Computed values

Si0.5Ge0.5(100)-(2×1), with one H on each dimer atom, then modified (added HF: 4.9 per nm²), recoil ejection of GeH2SiF3 from the surface, kick along the outward normal to the group GeH2SiF3 as a whole, which has 1 Ge-Si bond to the surface and whose Ge lies 1.66 Å below the highest atom, 1.22 nm² cell at 0 K, one trajectory after a recoil of 4.507 eV by r²SCAN molecular dynamics (remark: may be off, as the trajectory didn't conserve energy well) => local moment μ(GeH$_{2}$SiF$_{3}$) (within atomic spheres, t = 625.3 fs) 0.42 μ_B, local moment μ(GeH$_{2}$SiF$_{3}$) (within atomic spheres, t = 712.3 fs) 0.46 μ_B, local moment μ(GeH$_{2}$SiF$_{3}$) (within atomic spheres, t = 790.3 fs) 0.43 μ_B